Simulation summary

With r2SCAN+rVV10, we obtain for the neutral fluorine vacancy (V_{F}) in MnCs2F2Cl4 [I4/mmm, No. 139] (relative to the pure elements, supercell of 36 atoms) (remark: doubtful: it includes the strain energy of another functional's geometry) a defect formation enthalpy ΔHf of 2.98 eV. Calculations on platinum on the boron site (Pt_{B}) (site 2 of 4) in beta-B3Si (substitution level 1/24) with r2SCAN+rVV10 yield a substitution energy of 4.02 eV. Calculations on Ag2MgSiTe4 [I-42m, No. 121] with r2SCAN yield a cell volume per atom of 31.3 Å3/atom. Calculations on a slab cut parallel to the (001) plane of PtFe2 (approximately 11 Å thick, with Ni on the outermost Fe sites) with PBEsol yield a DOS within ~0.2 eV of EF of 0.891 states/eV per atom, a DOS spin polarization near EF of -43.56 % and a highest spin magnetic moment among all atomic sites of 2.808 Bohr magnetons. Calculations on Nb3Ag2Se6Te [Amm2, No. 38] with optB88-vdW yield a calculated E_gap of 0.00 eV. With HISS, we obtain for a neutral Sc-on-Hf antisite in ScHfN2 [P63/mmc] (32-atom cell) a DOS within ~0.4 eV of EF of 0.213 states/eV per atom. Calculations on the neutral hafnium vacancy (V_{Hf}) (site 4 of 4) in NbHf4C2N3 [Cm, No. 8] (calculated in a cell of 30 atoms) with PBEsol yield a DOS within ~0.4 eV of EF of 0.238 states/eV per atom. Calculations on MnWPtNi [Pmmm] with PBEsol yield a net spin moment of 0.25 μB per atom. With mBEEF, we obtain for W6Ta5Hf [C2/m, No. 12] a DOS within ~0.4 eV of EF of 0.876 states/eV per atom. With HSE06, we obtain for the neutral gallium vacancy (V_{Ga}) in ordered Ga0.5Al0.5Bi [R3m, No. 160] (calculated in a cell of 28 atoms) a DOS within ~0.4 eV of EF of 0.279 states/eV per atom. Calculations on Cd substituting for Al in Zr2InAl [I4/mmm] (1 in 8) with r2SCAN yield a DOS within ~0.4 eV of EF of 0.639 states/eV per atom. With BEEF-vdW, we obtain for Ge substituting for As in InGaAsSb [P4mm] (1 in 8) a DOS within ~0.4 eV of EF of 0.412 states/eV per atom. Calculations on WNi3 [Pm-3m, No. 221] with HSE06 yield a DOS within ~0.4 eV of EF of 0.587 states/eV per atom, a DOS spin polarization near EF of 76.80 % and a highest spin magnetic moment among all atomic sites of 0.763 Bohr magnetons. With r2SCAN, we obtain for a neutral Te vacancy (site 1 of 2) in Ag2SnGeTe4 [Fmm2] (32-atom cell, from the pure elements) a defect formation enthalpy ΔHf of 0.49 eV. Calculations on the (11-20) surface plane of SnAu2Sb [R3m, No. 160] (film 6.2 angstroms in thickness) with r2SCAN yield a surface energy γ of 0.51 J/m^2. Calculations on arsenic on the sulfur site (As_{S}) in AgBaSF [P4/nmm, No. 129] (substitution level 1/8) with r2SCAN yield a lattice parameter a of 4.259 Å, a c lattice constant of 9.397 Å, an average bond length at the dopant site (4 nearest neighbors) of 2.627 Å and a relative variation of the volume per atom of 0.987 %.